Task: estimate the rev-vdW-DF2 result for an interstitial O atom in the subsurface layers of the Co/Si-terminated CoSi(100) slab (O coverage 10.3 atoms/nm² (8 per cell), most weakly bound atom at its most stable site 2.15–4.3 Å below the surface, the rest staying adsorbed) (remark: this method missed its lab check on pure metals; reference state: metastable, as a structure with a displaced host atom lies lower).
Answer: ΔE relative to on-surface O 2.74 eV

Task: estimate the rev-vdW-DF2 result for interstitial O in the Ru(101̄0) subsurface (O adlayer at 4.3 at./nm² (3 at./cell), most weakly held atom buried at its energetically preferred site no more than 2.15 Å down, rest of the layer still on the surface) (remark: this method missed its lab check on pure metals).
Answer: ΔE relative to on-surface O 3.32 eV